When the second transition state in the aqueous oxidation of the Ge-Si bond of Ge(OH)2-Si on an edge of a ten-atom cage cut from silicon and capped with H, as on a (100) face, with Si elsewhere (a cluster model of SiGe) by H2O2 (3 further explicit waters, etchant at 1 mol/L, multistep oxidation; at this point: Ge-Si breaks and H transfer) is calculated with ωB97M-V/SMD//B3LYP-D4, the Ge-Si Wiberg bond order (bond to the leaving group) is 0.36, the central Ge atomic charge (IAO) is 0.54 e and the intrinsic atomic orbital (IAO) charge of the departing silicon is 0.55 e.

When the first transition state in the aqueous oxidation of the Ge-Si bond of Ge(SiH3)2(OH)-SiH3 (a cluster model of SiGe) by H2O2 with F⁻ (3 further explicit waters, etchant at 1 mol/L, its parts already together, multistep oxidation; at this point: Si-F forms) is calculated with ωB97M-V/SMD//B3LYP-D4, the Ge-Si Wiberg bond order (bond to the leaving group) is 0.89, the central Ge atomic charge (IAO) is 0.27 e and the intrinsic atomic orbital (IAO) charge of the departing silicon is 0.53 e.